* Ru2NiSi in P4/mmm: r²SCAN width of the energy range where the principal components of Re ε differ in sign 0.00 eV, average imaginary part of the interband relative permittivity (800–2500 nm) 45
* Li2CdGe in Fm-3m: r²SCAN ħω_p 6.47 eV, vF,rms 9.11 ×10⁵ m/s, ρ0 × λ 11.5 ×10⁻¹⁶ Ω m²
* YIr2Ge2 in I4/mmm: r²SCAN Fermi-level density of states 0.34 per eV per atom
* Ti3Ge in Pm-3m: r²SCAN real relative permittivity (n² − k²) at 633 nm 2.3, ε″(633 nm) 17
* Ca2NF in R3m: HSE06 theoretical direct gap Eg^dir 2.88 eV, theoretical E_gap with SO coupling 2.85 eV
* ScZrGa3 in Cmcm: r²SCAN absolute value of eQV_zz/h at the zirconium nucleus 22.1 MHz, highest pure quadrupole resonance frequency of zirconium 6.46 MHz
* Cs2Sc2TiSe6 in C2/m: r2SCAN+rVV10 E above hull 24 meV per atom, cohesion energy 4.55 eV per atom, density ρ 4.50 g/cm^3
* Tl2MgO4 in Imma: r²SCAN formation energy per atom -1.38 eV per atom
* C13H8Br2O in Ccc2: r2SCAN+rVV10 minimum C–H interatomic distance 1.08 Å, minimum C–O interatomic distance 1.23 Å, NN C–C separation 1.39 Å, minimum C–Br interatomic distance 1.89 Å
* Ag2HfF8 in P-3m1: r²SCAN EFG tensor eigenvalue Vzz for Ag 25.3 ×10²¹ V/m², (Vxx − Vyy)/Vzz at the Ag site 0.00, EFG tensor eigenvalue Vzz for Hf 22.9 ×10²¹ V/m², (Vxx − Vyy)/Vzz at the Hf site 0.00, absolute value of eQV_zz/h at the hafnium nucleus 1863 MHz, highest pure quadrupole resonance frequency of hafnium 399 MHz
* LaZn12 in I4/mmm: r²SCAN interband part of Im ε(ω) at a photon energy of 0.5 eV 71, interband part of Im ε(ω) at a photon energy of 0.75 eV 51, interband part of Im ε(ω) at a photon energy of 1 eV 39, interband part of Im ε(ω) at a photon energy of 1.25 eV 36, interband part of Im ε(ω) at a photon energy of 1.5 eV 44, interband part of Im ε(ω) at a photon energy of 2 eV 43
* Cs2Sr(SeO3)2 in R-3m: r²SCAN EFG tensor eigenvalue Vzz for Cs 1.12 ×10²¹ V/m², (Vxx − Vyy)/Vzz at the Cs site 0.00, absolute value of eQV_zz/h at the cesium nucleus 0.093 MHz, highest pure quadrupole resonance frequency of cesium 0.020 MHz, EFG tensor eigenvalue Vzz for Sr -2.52 ×10²¹ V/m², (Vxx − Vyy)/Vzz at the Sr site 0.00
* Hf2TiNiPd3As4 in Pm: r²SCAN minimum Ni–As interatomic distance 2.37 Å, minimum Pd–As interatomic distance 2.47 Å, minimum Hf–As interatomic distance 2.58 Å, minimum Ti–As interatomic distance 2.64 Å
* Cs3As in P6_3cm: r2SCAN+rVV10 single-crystal elastic constant C11 20.1 GPa, single-crystal elastic constant C12 7.0 GPa, single-crystal elastic constant C13 5.4 GPa, single-crystal elastic constant C33 26.0 GPa, single-crystal elastic constant C44 3.6 GPa
* BiFe2Cl8 in C2/m: HSE06 maximum absolute site-projected moment within Fe spheres 3.69 μB, maximum absolute site-projected moment within Cl spheres 0.13 μB
* Pd5Cu2In in I4/mmm: r²SCAN ħω_p 4.52 eV, vF,rms 4.48 ×10⁵ m/s, ρ0 × λ 12.0 ×10⁻¹⁶ Ω m², minimum plasma frequency 4.39 eV, maximum plasma frequency 4.78 eV, ρ × λ (best axis) 12.0 ×10⁻¹⁶ Ω m²
* PdTiF6 in R-3: r²SCAN Pd 4d orbital occupancy per atom 8.2, centre of gravity of the occupied Pd 4d states with respect to the top of the valence band -1.32 eV, Ti 3d orbital occupancy per atom 1.7, centre of gravity of the occupied Ti 3d states with respect to the top of the valence band -4.60 eV, F 2p orbital occupancy per atom 5.5, centre of gravity of the occupied F 2p states with respect to the top of the valence band -3.54 eV
* Cs3Sc2PuTe6 in C2/m: HSE06 theoretical bandgap 1.67 eV
* TlPb2SbO6 in C2/c: r²SCAN absolute value of eQV_zz/h at the antimony nucleus 79.5 MHz, highest pure quadrupole resonance frequency of antimony 21.7 MHz
* AgVTeO6 in P-31c: r²SCAN Te 5p orbital occupancy per atom 1.2, centre of gravity of the occupied Te 5p states with respect to the top of the valence band -6.75 eV, O 2p orbital occupancy per atom 4.9, centre of gravity of the occupied O 2p states with respect to the top of the valence band -3.94 eV
* CaSiCl in R-3m: r2SCAN+rVV10 me* (DOS) 1.9 m0, CB effective density of states at 300 K 6.5e+19 per cm³, energy difference between the first and second conduction bands 1.74 eV, effective hole mass 1.0 m0, hole DOS mass mdh 1.0 m0, effective DOS Nv (T = 300 K) 2.5e+19 per cm³
* ScRh3Al2 in P-3m1: r²SCAN avg. Bader vol. (Sc) 9.1 Å³, avg. Bader vol. (Rh) 21.3 Å³, avg. Bader vol. (Al) 6.2 Å³
* BaMg5Cu2 in Immm: r²SCAN EFG tensor eigenvalue Vzz for Ba 6.11 ×10²¹ V/m², (Vxx − Vyy)/Vzz at the Ba site 0.83, absolute value of eQV_zz/h at the barium nucleus 34.9 MHz, highest pure quadrupole resonance frequency of barium 19.3 MHz, EFG tensor eigenvalue Vzz for Cu -0.87 ×10²¹ V/m², (Vxx − Vyy)/Vzz at the Cu site 0.32
* TmAuGe in P63mc: r²SCAN minimum Au–Ge interatomic distance 2.62 Å, minimum Tm–Au interatomic distance 2.93 Å
* Y2Ag3ScS6 in C2/m: r²SCAN effective mass of electrons at an angle of 19° to [101] 0.60 m0, electron effective mass along b 1.1 m0, effective mass of electrons at an angle of 12° to [10−1] 3.8 m0
* La2RuGe in P21/m: r²SCAN avg. Bader vol. (La) 24.6 Å³, avg. Bader vol. (Ru) 26.3 Å³, avg. Bader vol. (Ge) 26.8 Å³
* Sr2NiPt4Sb3 in P-4m2: r²SCAN volume magnetization μ0M 0.055 T, degree of spin polarisation at the Fermi energy -26 %
* NaLiHfO3 in C2/c: r2SCAN shifted to the HSE06 gap lowest photon energy with direct absorption coefficient α_dir ≥ 1 μm⁻¹ 6.56 eV, theoretical onset energy in excess of the band gap Eg 0.40 eV, lowest photon energy with direct absorption coefficient α_dir ≥ 10 μm⁻¹ 6.87 eV, α at 589 nm (direct transitions only) 0.00 per μm, ideal PCE at 0.5 μm absorber thickness (direct transitions only) 0.0 %
* Ti2Nb2C3 in C2/m: r²SCAN average QTAIM charge of Ti 1.62 e, average QTAIM charge of Nb 1.26 e, average QTAIM charge of C -1.92 e
* Hf5TaRu6 in Immm: r²SCAN atomic volume 16.6 Å^3/atom
* FeAl2O4 in I4_1/amd: r2SCAN+U single-crystal elastic constant C11 347 GPa, single-crystal elastic constant C12 96.3 GPa, single-crystal elastic constant C13 166 GPa, single-crystal elastic constant C33 303 GPa, single-crystal elastic constant C44 122 GPa, single-crystal elastic constant C66 40.4 GPa
* BiCrO4 in Fddd: r2SCAN+U avg. Bader vol. (Bi) 16.2 Å³, avg. Bader vol. (Cr) 7.8 Å³, avg. Bader vol. (O) 15.2 Å³